DFT results

| crystal | space group | system | method | remark | surface energy [J/m2] |
|---|---|---|---|---|---|
| Cu2TlS2 | I4/mmm | (101) surface, 10.7 Å film | WC | doubtful: it includes the strain energy of another functional's geometry | 0.45 |